## α-iron sesquioxide (space group R-3c)
r2SCAN+U results
E(lowest non-altermagnetic order) − E(lowest altermagnetic order): 82.8 meV per magnetic atom

## MnWO4 (space group I41md)
PBE+U results
E(lowest non-altermagnetic order) − E(lowest altermagnetic order): 1.6 meV per magnetic atom
mean altermagnetic spin-splitting energy ⟨ΔE⟩: 0.083 eV
maximum altermagnetic splitting ΔE<sub>max</sub>: 0.53 eV

## Fe<sub>2</sub>MnSiN<sub>4</sub> (space group Pmn2<sub>1</sub>)
r2SCAN results
E(lowest non-altermagnetic order) − E(lowest altermagnetic order): 0.5 meV per magnetic atom
mean altermagnetic spin-splitting energy ⟨ΔE⟩: 0.025 eV
maximum altermagnetic splitting ΔE<sub>max</sub>: 0.13 eV

## Ba2TaMoO6 (space group P42/mmc)
r2SCAN results
E(lowest non-altermagnetic order) − E(lowest altermagnetic order): 26.3 meV per magnetic atom
mean altermagnetic spin-splitting energy ⟨ΔE⟩: 0.081 eV
maximum altermagnetic splitting ΔE<sub>max</sub>: 0.83 eV
current spin polarization along the optimal direction: 98 %

## ε-FeO(OH) (space group Pmn21)
r2SCAN+U results
E(lowest non-altermagnetic order) − E(lowest altermagnetic order): 39.0 meV per magnetic atom
mean altermagnetic spin-splitting energy ⟨ΔE⟩: 0.085 eV
maximum altermagnetic splitting ΔE<sub>max</sub>: 0.42 eV

## CoCrO<sub>5</sub>As (space group C2/c)
PBE+U results
E(lowest non-altermagnetic order) − E(lowest altermagnetic order): 1.7 meV per magnetic atom
mean altermagnetic spin-splitting energy ⟨ΔE⟩: 0.106 eV
maximum altermagnetic splitting ΔE<sub>max</sub>: 0.49 eV

## FeTiO3 (space group Cc)
r2SCAN+U results
E(lowest non-altermagnetic order) − E(lowest altermagnetic order): 1.6 meV per magnetic atom
mean altermagnetic spin-splitting energy ⟨ΔE⟩: 0.019 eV
maximum altermagnetic splitting ΔE<sub>max</sub>: 0.07 eV

## sodium ferrite (NaFeO<sub>2</sub>) (space group Pna2<sub>1</sub>)
r2SCAN+U results
E(lowest non-altermagnetic order) − E(lowest altermagnetic order): 63.5 meV per magnetic atom
mean altermagnetic spin-splitting energy ⟨ΔE⟩: 0.022 eV
maximum altermagnetic splitting ΔE<sub>max</sub>: 0.21 eV